Simulation summary

According to DFT-HSE06, the vacancy–Mg complex (V_Ga–Mg_Ga) in monoclinic Ga₂O₃ (on two Ga sites with 4 and 6 O neighbours (mean bond lengths 1.84 and 2.00 Å, respectively), total moment 1 μB at q = +1 and 2 μB at q = 0, metastable geometry at q = +1 and 0) (remark: the same atoms are lower as another defect; may be a broken-symmetry spin state; one charge is never the lowest (negative U); the pair isn't bound at some charges; such values missed their lab check) has an E(q = +1, Req of q = 0) − E(q = +1, Req of q = +1) of 1.07 eV, a Huang–Rhys factor in charge state +1, starting from the geometry of charge state 0 of 26, an effective phonon frequency ħΩ for charge state +1 in the +1/0 configuration coordinate diagram of 35 meV, an E(q = 0, Req of q = +1) − E(q = 0, Req of q = 0) of 1.14 eV, a Huang–Rhys factor in charge state 0, starting from the geometry of charge state +1 of 26 and an effective phonon frequency ħΩ for charge state 0 in the +1/0 configuration coordinate diagram of 37 meV.

At the HISS level, the C–B complex (C_N–B_Si) in beta-Si₃N₄ (N site surrounded by 3 Si atoms averaging 1.73 Å away, m_tot(q = +2) = 0 μB, m_tot(q = +1) = 1 μB) (remark: such values missed their lab check) shows an E(q = +2, Req of q = +1) − E(q = +2, Req of q = +2) of 1.16 eV, a Huang–Rhys factor in charge state +2, starting from the geometry of charge state +1 of 30, an effective phonon frequency ħΩ for charge state +2 in the +2/+1 configuration coordinate diagram of 33 meV, an E(q = +1, Req of q = +2) − E(q = +1, Req of q = +1) of 2.22 eV, a Huang–Rhys factor in charge state +1, starting from the geometry of charge state +2 of 37 and an effective phonon frequency ħΩ for charge state +1 in the +2/+1 configuration coordinate diagram of 57 meV.